| formula | symmetry | case | theory | remark | result |
|---|---|---|---|---|---|
| monoclinic Co4Si5 | P2_1/m | substitutional iron impurity at the cobalt site (site 1 of 4), 1 out of 16 | r²SCAN+rVV10 | - | density of states within about 0.4 eV of the Fermi energy 0.376 states/eV per atom |
| Ca2SnO4 | Pbam | (100) surface, 8.6 Å film | HSE06 hybrid DFT | - | surface energy 1.7 J/m^2 |
| tetragonal Pt5TlP | P4/mmm | neutral thallium antisite on the platinum site (11-fold site), 28-atom supercell, referenced to the pure elements | DFT (PBEsol) | - | ΔE_f 2.4 eV |
| tetragonal PrCoGe (100) surface | P4/nmm | film 4.1 angstroms in thickness | BEEF-vdW | - | net spin moment 0.7 μB/atom |
| tetragonal YPdAs | P4/nmm | neutral interstitial nitrogen, 24-atom supercell, referenced to the pure elements | PET-MAD-S 1.6 (machine-learned potential) | - | ΔE_f 0.4 eV |
| hexagonal RbAuTe | P6_3/mmc | substitutional antimony impurity at the tellurium site, 1 out of 8 | MACE-MPA-0+D3(BJ) (machine-learned potential) | - | substitution energy E_sub 0.8 eV |
| monoclinic ordered In0.75Ga0.25Te0.125Se0.625S0.25 | Cm | - | PBEsol+D3 | doubtful: it includes the strain energy of another functional's geometry | alloy formation enthalpy from the R3m parent compounds In3GaSe3S and In3GaTe3S 8.934 meV per atom |
| CaMgLa4Se5S | Pm | - | DFT (PBEsol) | - | heat of formation -1.9 eV/atom |